Calculated properties

compound, symmetry, system, method, effective mass of electrons [m_0]
Ba3SnTi2O9, P4/mmm, at 15 GPa, WC, 0.57
ordered W0.5Mo0.5O3, -, "nanosheet, ε_biax = +2% in plane", GGA-PBEsol, 0.63